Calculated properties

Q: What does PBE0-D3(BJ) give for gaseous MoO2HF?
A: The Mo-O bond distance, center to ligand is 1.662 angstrom, the Mo-H bond distance, center to ligand is 1.709 angstrom, the Mo-F bond distance, center to ligand is 1.842 angstrom, the IAO atomic charge at the Mo center is 1.69 e and the net Bader charge on the Mo center is 2.52 e.

Task: estimate the r²SCAN+rVV10 result for a shorted capacitor of polar (Pca21) ZrO2 (001) between IrAl(110) electrodes (8 cation planes thick, CsCl-type IrAl strained to fit the film, abrupt single-domain model, polarization counted from cubic fluorite) (remark: not checked against measurements).
Answer: normalized out-of-plane polarization P/P$_{bulk}$ in the middle of the film 107 %

Q: What does r²SCAN on HSE06 geometries give for N incorporated on the O sublattice (NO) in hexagonal germania (charge 0, spin 1/2, about C1 symmetry, nucleus: N with 2 Ge at 1.82 to 1.83 Å, part of the defect and with the most spin)?
A: The N↑ − N↓ in the atom's Voronoi cell is 0.913 electrons.

Q: What does ωB97M-V//ωB97X-D3(BJ) give for gaseous SnClI2 (name: chlorodiiodotin) (remark: not checked against measurements)?
A: The IE_v is 8.66 eV, the adiabatic ionization energy (AIE) is 7.99 eV and the AEA is 3.96 eV.

Task: estimate the PBE0-D3(BJ) result for the gas-phase reaction GeCl3(OiPr) → GeHCl3 + Me2CO (remark: not checked against measurements).
Answer: ΔH_298K for the reaction 87.0 kJ/mol and ΔS$_{rxn}$ at 298 K and 1 bar 176 J/(mol K)

Q: What does r2SCAN give for interstitial Co in Nb4N3 (I4/mmm)?
A: The Co Bader charge is -1.24 e, the magnetic moment on the Co atom is 0.0 μ_B, the relaxation volume ΔV$_{rel}$ is 10.3 Å3 and the shortest cobalt-niobium distance is 2.22 angstrom.

Task: estimate the r2SCAN result for an O atom (bonded to 1 In, 1 Ga and 1 Zn; 3.39 Å from the defect) at interstitial H (charge -1; as H on metal; nearest metals Ga at 1.6 Å, Zn at 1.8 Å, Zn at 2.9 Å, Ga at 3.1 Å and Zn at 3.5 Å) in amorphous InGaZnO4 (remark: not checked against measurements; a learned potential made the glass; usually not the lowest form at this charge; includes a lasting rearrangement of the glass; without the cell's charged background, about 0.2 eV higher per unit of positive charge; with the core hole its sign may differ).
Answer: O 1s XPS binding energy shift (initial-state approximation) referenced to the mean of all O sites in the defect-free film -0.50 eV and initial-state contribution to the O 1s binding energy shift, referenced to the same atom with no defect present -0.17 eV

Q: What does r²SCAN on r²SCAN+rVV10 geometries give for 2H-WS$_2$ (P63/mmc) with a substitutional Nb_W density of 3.7×10²⁰ cm⁻³ (2% of the W sublattice) (periodically doped bulk layered solid, neutral dopants, cell held at the pristine r2SCAN+rVV10 size and shape, no spin-orbit interaction) (remark: not checked against measurements)?
A: The calculated undoped host band gap is 1.149 eV.

Task: estimate the HSE06 result for Pt incorporated on the Si sublattice (PtSi) in zincblende GeSi (F$\bar{4}$3m).
Answer: ZPL energy for hole capture by the -1 charge state 0.78 eV

Task: estimate the HSE06 result for Al on Se's site in free-standing monolayer 2H-MoSe2 (remark: the spin is unsure; such sites, shapes and spins missed their lab check).
Answer: net spin magnetic moment (q = 0) 3 μ_B

Q: What does scalar-relativistic r²SCAN give for an isolated system of two neutral germanium atoms (for the lowest-energy unrestricted determinant found)?
A: The difference between the numbers of majority- and minority-spin electrons at 0.6 Å is 0.00, the difference between the numbers of majority- and minority-spin electrons at 0.7 Å is 2, the difference between the numbers of majority- and minority-spin electrons at 0.8 Å is 0.00, the difference between the numbers of majority- and minority-spin electrons at 0.9 Å is 0.00, the difference between the numbers of majority- and minority-spin electrons at 1 Å is 0.00 and the difference between the numbers of majority- and minority-spin electrons at 1.1 Å is 0.00.

Task: estimate the PBEsol + Kubo-Greenwood result for randomly distributed substitutional Cl on N sites in ditungsten nitride (I4$_1$/amd) (mean over directions with stationary atoms, defect-to-lattice-site ratio 3.1:100, or 9% of the nitrogen positions) (remark: not checked against measurements; a cell changed shape, which a film might not allow).
Answer: residual (zero-temperature) resistivity 88.5 micro-ohm cm and residual resistivity per unit defect concentration 28 μΩ cm per % of sites

Task: estimate the r²SCAN with HSE06 band edges result for Na incorporated on the Si sublattice (NaSi) in α-silicon nitride (P31c) (Wyckoff position 6c, coordinated by 4 N at an average distance of 1.74 Å) (remark: the host's gap may be too narrow).
Answer: acceptor ionization energy (-/0) 1.36 eV, (-/0) thermodynamic transition level below the conduction band edge 4.77 eV, (2-/-) thermodynamic transition level above the valence band edge 3.11 eV and (2-/-) thermodynamic transition level below the conduction band edge 3.02 eV

Q: What does RPBE//rev-vdW-DF2 give for the elementary step SiH$_3$F* + * → SiH$_3$* + F* on Mo$_5$Si$_3$(110) with Si termination (remark: it probably has a faster way to split)?
A: The reaction barrier measured from the adsorbed reactant is 1.37 eV and the apparent activation barrier, referenced to the gas-phase reactant is 0.74 eV.

Q: What does B2GP-PLYP-D3(BJ)//ωB97X-D3(BJ) give for gaseous GaMeI2 (name: diiodo(methyl)gallium)?
A: The IE_v is 9.28 eV.

Q: What does RPBE//rev-vdW-DF2 give for γ-TiAl(110) (Al termination) with a N(CH$_3$)$_3$ adlayer (in-plane cell area 1.37 nm²) (remark: not checked against measurements)?
A: The average E$_{ads}$ at 0.7 adsorbates/nm², negative for exothermic adsorption is -0.32 eV, the average E$_{ads}$ at 1.5 adsorbates/nm², negative for exothermic adsorption is -0.25 eV, the average E$_{ads}$ at 2.2 adsorbates/nm², negative for exothermic adsorption is -0.07 eV and the average E$_{ads}$ at 2.9 adsorbates/nm², negative for exothermic adsorption is 0.12 eV.